DFT results

[r2SCAN] TlAsTeO6 in P-31c: formation energy = -1.1 eV/atom
[r2SCAN] Ni6Zn2B in P-3m1: formation energy = -0.2 eV/atom
[r2SCAN] C14 ScMn2 in P63/mmc, no spin: formation energy = 0.2 eV/atom
[r2SCAN] cubic BeCsPO4 in F-43m: formation energy = -2.6 eV/atom